aqueous SiF3-OSiH3 + HF reaction (Si–O cleavage, SiO2 cluster model), no further explicit waters, etchant at 1 mol/L, associative path
functional: DLPNO-CCSD(T)/CBS//B3LYP-D4 plus ωB97M-V/SMD solvation
remark: this method missed its lab check
Gibbs free energy barrier at 25 °C (largest rise from the reactants or any preceding minimum): 114.6 kJ mol⁻¹
log10 of the pseudo-first-order Eyring rate constant per bond in s⁻¹ at 25 °C and 1 mol/L etchant: -7.3

amorphous GeS2, reaction S-S + H2O → S-OH + H-S of one molecule with one S-S bond, at one 2.06 Å bond picked for a low transition state, with the attacked S bonded to 1 S and 1 Ge, and the leaving S to 1 S and 1 Ge at an angle of 100° to the bond
functional: PBE0-D3(BJ) on r2SCAN+rVV10 geometries
remark: barely checked against measurements; a learned potential made the glass; other bonds change too; probably about 0.2 eV too low, to judge by coupled cluster on molecules; the highest of 2 saddles
E(TS) − E(free molecule) − E(empty glass): 1.87 eV
Ea (from the molecule's lowest state next to the bond): 2.28 eV

4H-SiC in P63mc, O_i–P_C center, 4H polytype, charge 0, spin 1/2, on the quasi-cubic site of C, about C1 symmetry, nucleus: Si with 1 O at 1.62 Å and 3 C at 1.85 to 1.89 Å, with the most spin
functional: r2SCAN on HSE06 geometries
remark: this charge is never the stable one; probably depends on the cell's size; sensitive to the k-mesh; the isotropic part lacks core polarization
A_iso(²⁹Si): -123 MHz
²⁹Si dipolar hyperfine coupling T (A∥ = a_iso + 2T): -17.6 MHz

β-Si3N4(0001) with NH2 and NH coverages of 6.0 and 6.0 nm⁻², band of the scissor of NH2 bonded to Si (4 modes per cell) at the reacting site before the step Ru(chd)(CO)3 → Ru(chd)(CO)2* + CO (chd = 1,3-cyclohexadiene), cell area 1.5 nm²
functional: r2SCAN+rVV10
remark: not checked against measurements
infrared intensity I⊥ (per cell, field perpendicular to the surface plane): 130 km/mol

the reactant complex of the gas-phase ligand exchange PtHF5 + BH3 → PtH2F4 + BH2F, triplet
functional: PW6B95-D3(BJ)//ωB97X-D3(BJ)
remark: not checked against measurements; a species has a lower, rearranged form; strong spin-orbit coupling is left out
ΔH(298 K) relative to separated reactants: -308.9 kJ mol⁻¹

2×1 reconstruction of clean Si0.25Ge0.75(001), band of the Si-H stretch of SiH bonded to two Ge and Si (one mode per cell) at the reacting site after the step SiH3CH3(g) → SiH2CH3* + H* (at the two atoms of one dimer (bare Si and bare Si)), cell area 2.5 nm²
functional: rev-vdW-DF2
remark: not checked against measurements; the product may have lower forms
infrared intensity I⊥ (per cell, field perpendicular to the surface plane): 14 km/mol

amorphous In-Ga oxide (In:Ga = 1:5), Ga atom (bonded to 5 O at 1.88 to 1.97 Å), defect-free, quenched sample 5
functional: r2SCAN with semicore states
remark: such values missed their lab check; a learned potential made the glass
C_Q(⁷¹Ga): 18.3 MHz

gaseous Ru(acac)2(cod), name: bis(acetylacetonato)(1,5-cyclooctadiene)ruthenium
functional: ωB97M-V//ωB97X-D3(BJ)
Ru 4d character of the vertically ionized orbital: 78 %
C 2p character of the vertically ionized orbital: 10 %
O 2p character of the vertically ionized orbital: 9 %
hole-orbital RMS radius (vertical ionisation): 1.6 Å

anatase TiO2 co-doped with 1 B substituting for Ti and 1 interstitial H per 16 formula units, most stable configuration found, fully relaxed cell, P1 symmetry, ideal anatase axes with a ≤ b
functional: DFT-LDA
remark: not checked against measurements
lattice parameter a: 3.734 Å
unit cell parameter b: 3.744 Å
length of lattice vector c: 9.456 Å
formula unit volume Vfu: 33.04 Å^3
maximum deviation of the cell angles from 90°: 0.8 degrees

Sn lattice diffusion in face-centred cubic Ir
functional: DFT (PBEsol)
remark: the same calculation in r2SCAN missed its lab check
migration barrier of the Sn_Ir–V_Ir complex: 2.80 eV

ZB GaAs, Pd_Ga center, charge -1, spin 1, about C3v symmetry, nucleus: Ga with 4 As at 2.41 to 2.47 Å, 3.95 Å from the atom with the most spin, mean of 3 alike
functional: DD-PBE0 on HSE06 geometries
remark: the ground state is unsure; sensitive to the k-mesh; the isotropic part lacks core polarization
⁶⁹Ga isotropic hyperfine coupling: 28.0 MHz
axial hyperfine coupling constant b of ⁶⁹Ga (with A∥ = a + 2b): 2.03 MHz

a single V adatom on bare Si(100), with buckled dimers (p(2×2))
functional: r2SCAN+rVV10
remark: functionals disagree on its spin
closest Si separation at the diffusion saddle point (lowest-barrier hop): 2.44 Å
adatom height at the transition state of the easiest hop, relative to the clean surface's outermost atom: 1.26 Å
QTAIM (Bader) charge at the saddle point of the lowest-barrier hop: 0.77 e
adatom local spin magnetic moment, magnitude, by Hirshfeld analysis at the saddle of the minimum-barrier hop: 3.03 Bohr magnetons

H elimination from adsorbed SiH2F2 to adsorbed SiHF2 on Si-terminated ZrSi2(021) (lattice axes c < a < b)
functional: rev-vdW-DF2
remark: DFT didn't follow the whole path
d(Si–H) at the transition state for the bond being cleaved: 1.69 Å
ν‡ (magnitude of the imaginary frequency, fixed slab): 35 cm-1
net Bader charge of the adsorbate at the transition state: -0.41 e
E_ZPE(TS) − E_ZPE(IS): -0.03 eV

wurtzite GaN, Si_Ga–Fe_Ga center, lowest-energy configuration for each charge state
functional: hybrid DFT (HSE06)
remark: not checked against measurements
(+1/0) charge transition level above the VBM at -1.5% hydrostatic volume change: 2.192 eV
(+1/0) charge transition level above the VBM at +1.5% hydrostatic volume change: 2.138 eV
CTL (+1/0) referenced to the valence band edge, -2% in-plane biaxial strain on (001): 2.151 eV
CTL (+1/0) referenced to the valence band edge, +2% in-plane biaxial strain on (001): 2.025 eV
defect level E(+1/0) − Ev in the most stable orientation, uniaxially stressed along [100] to -1% strain: 2.119 eV
defect level E(+1/0) − Ev in the most stable orientation, uniaxially stressed along [100] to +1% strain: 2.121 eV

amorphous In-Zn oxide (In:Zn = 1:2), In atom (bonded to 5 O; 2.45 Å from the defect) at an O vacancy (charge +2; the missing O was bonded to 3 In and 1 Zn; nearest metals In at 2.2 Å, Zn at 2.2 Å, In at 2.5 Å, In at 2.5 Å and Zn at 3.2 Å)
functional: DFT (r2SCAN)
remark: not checked against measurements; a learned potential made the glass; includes a lasting rearrangement of the glass; without the cell's charged background, about 0.2 eV higher per unit of positive charge; with the core hole its sign may differ
initial-state contribution to the In 1s binding energy shift from the average over In atoms in the defect-free film: 0.40 eV
In 1s binding energy shift without final-state effects, relative to the same atom in the absence of the defect: 0.34 eV

pre-reactive complex of the gas-phase protonolysis reaction RuOF4 + (CH3)2NNH2 -> RuO(CH3N(CH3)NH)F3 + HF, singlet spin state
functional: r2SCAN-D4//ωB97X-D3(BJ)
remark: not checked against measurements
ΔH(298 K) relative to separated reactants: -140.1 kJ mol⁻¹

zinc-blende AlAs, Cr_Al center, overall spin moment 2 μB when the defect charge is +1, 3 μB when it is 0
functional: DD-r2SCAN
remark: may be a broken-symmetry spin state
total mass-weighted distortion ΔQ (+1/0): 2.38 amu^½ Å
largest atom displacement on changing charge state, +1/0: 0.12 Å

IrAl(001)/BaTiO3(001)/IrAl(001) capacitor (P4mm film, Ir-terminated electrodes) under short-circuit boundary conditions, TiO2-terminated film of 17 cation planes, IrAl electrodes (CsCl structure) coherently strained to the film, sharp interfaces, monodomain
functional: self-consistent HSE06 on r2SCAN+rVV10 geometries
remark: not checked against measurements; the electrode is strained by up to 6.2%; carriers spilled into the film in r2SCAN+rVV10, so barriers and fields reflect a pinned band edge, not the interface; a hybrid is unreliable in the metal
through-thickness electric field in the film (positive along P, negative against it): -2.8 MV/cm

Si dangling bond with N, N, O back bonds plus an extra SH, near the interface of Si4O5N2 and Si(001), in the amorphous Si4O5N2, 4.1 Å away from interface 1
functional: DFT (r2SCAN)
remark: one site in one model; the site was built around H, so may be tight; a lower structure may be missing; not checked against measurements
SH binding energy (positive = bound) vs. the free radical, charge state 0 before and after: 1.22 eV
energy released on binding a free SH radical, EF at the VBM of Si: 1.22 eV
binding energy (positive if bound) relative to a free SH radical, Fermi level at mid-gap of Si: 1.22 eV
binding energy of SH relative to the free radical (positive = bound), Fermi energy at the Si conduction band edge: 1.22 eV

non-crystalline In-Ga oxide of metal composition In:Ga = 1:2, O atom (bonded to 2 In and 1 Ga at 1.79 to 2.15 Å), no defects, quench #8
functional: r2SCAN with semicore states
remark: such values missed their lab check; a learned potential made the glass
¹⁷O C_Q: 4.80 MHz

sublimation Li4(C4F9O)4(s) → Li4(C4F9O)4(g) (C4F9O has SMILES [O-]C(C(F)(F)F)(C(F)(F)F)C(F)(F)F), molecular solid, P21/c, 4 f.u. per primitive cell
functional: r2SCAN+rVV10//rev-vdW-DF2
remark: the same calculation in rev-vdW-DF2 missed its lab check on differences between like compounds; the molecule's bonding changes as it leaves the crystal
E_sub (no ZPE or thermal corrections): 138.4 kJ mol⁻¹
sublimation enthalpy at 298 K, estimated as the static lattice energy magnitude minus 2RT: 133.4 kJ mol⁻¹

O2 on TiN(111) covered by a full layer of F at the positions the next N atoms would take, molecularly adsorbed at 1.08 per nm²
functional: r2SCAN+rVV10
remark: an idealized termination; a bond of the surface opens
min. d(O–Ti), adsorbate O to surface Ti: 2.03 Å
largest change in O–O bond distance upon adsorption: 0.237 Å

bixbyite-phase Y2O3 (111) surface after fluorination (3.1 × 10¹⁴ bridging F atoms/cm²), surface O atom (bonded to 3 Y, and to Si of the adsorbate; 0.2 Å below the adsorbate-free surface's top heavy atom) beside reacted SiMe3Cl (split into C3H9Si (on O) and Cl (on Y)), areal coverage of 0.52 per square nanometer
functional: PBEsol ΔSCF on r2SCAN+rVV10 geometries
remark: its lab check passed, but had no case like this; other products may be lower
O 1s core ionization energy (relative to the vacuum level of the surface with no adsorbate, calibrated using one experimental peak): 535.99 eV
O 1s relative binding energy (substrate line set to zero): 1.77 eV

diffusive transport of gallium along the Rh(111)/TiN(111) coincidence interface (TiN terminated by Ti), periodic interface cell with 16:13 surface cells, 13.9° between the lattices, TiN strain -0.4% × -0.4%
functional: RPBE
remark: the same calculation in r2SCAN missed its lab check; an idealized interface; metastable, as the host can rebuild around the defect
ΔE_seg (reference: most stable solute site in bulk Rh, negative = segregation favored): -0.10 eV